DFT results

With HSE06 hybrid DFT, we obtain for the $\mathrm{Cl_{C}}$ defect in 4H-SiC [P6$_{3}$mc, No. 186] (4H polytype, charge +2, spin 1/2, on the hexagonal site of C, about Cs symmetry, nucleus: C with 4 Si at 1.88 to 1.89 Å, 4.38 Å from the atom with the most spin, mean of 3 alike) an A(¹³C) principal value (smallest in magnitude) of 21.9 MHz, a ¹³C hyperfine tensor eigenvalue with the second-largest absolute value of 22.0 MHz, a largest-magnitude principal component of the carbon-13 HFC tensor of 25.7 MHz and a core spin-polarisation contribution to the ¹³C Fermi contact term of -0.70 MHz.